| Crystal | Space group | Case | Method | Result |
|---|---|---|---|---|
| SrCuAlS3 | Cmcm | - | HSE06 | calculated smallest direct gap 1.98 eV |
| Li10B2N5 | Immm | - | r2SCAN | density 1.48 g cm⁻³; energy relative to competing phases 74 meV per atom; cohesive energy 3.77 eV atom⁻¹ |
| NaCl-type SnSe | - | - | HSE06 with spin-orbit coupling | difference between the direct and fundamental band gaps (HSE06+SOC) 0.01 eV; Eg(HSE06) − Eg(HSE06+SOC) -0.20 eV |
| α-NaCoO2 | - | - | r2SCAN | O2 release energy 5.69 eV per molecule; first-step weight loss due to O2 release 16.1 % |
| Li2MnFeO4 | I-4m2 | - | r2SCAN | mean atomic volume 9 Å³ per atom |
| BiAu2Br5 | I4/m | - | r²SCAN+D4 | density 6.60 g cm⁻³; energy relative to competing phases 74 meV per atom |
| KBa3SnSb | R3m | temperature: 300 | Boltzmann equation in PET-MAD (on a structure that the potential relaxed and DFT didn't) | average lattice thermal conductivity at room temperature from the Boltzmann transport equation with a machine-learned potential 1.50 W m⁻¹ K⁻¹; lattice thermal conductivity (LTC) along the highest-LTC direction, MLFF-based BTE, 300 K 1.60 W m⁻¹ K⁻¹; κL along the lowest-κ direction at room temperature (MLIP, BTE) 1.40 W m⁻¹ K⁻¹; ratio of κL along the most conductive direction to that along the least conductive at room temperature (Boltzmann transport, ML interatomic potential) 1.15; isotropic average of κl at room temperature in the absence of isotopic disorder (MLFF-based Boltzmann transport calculation) 1.50 W m⁻¹ K⁻¹; MLIP-BTE average phonon linewidth normalized by frequency at room temperature 2.1 % |
| TlAlF4 | P4/mbm | - | HSE06 | calculated smallest direct gap 5.45 eV |